DFT results

crystal & symmetry & case & functional & remark & result \\
\hline
RuTiSrBaO6 & P4mm & (110) biaxial strain, ε = -2.25% & PBE & doubtful & net magnetic moment 0.0 μB/atom \\
Si4GeC3 & P-43m & (001) biaxial strain, ε = +3% & CHGNet 0.3.0 (machine-learned potential) & - & volume 13 Å³/atom \\
Al2Ni3Mn & I4/mmm & I4/mmm ordering, 56% unlike pairs & MACE-MPA-0 (machine-learned potential) & - & formation energy -0.5 eV/atom \\
Ga2AlN3 & Imm2 & +1% uniaxial strain along [010] & PBEsol & - & volume 11 Å³/atom \\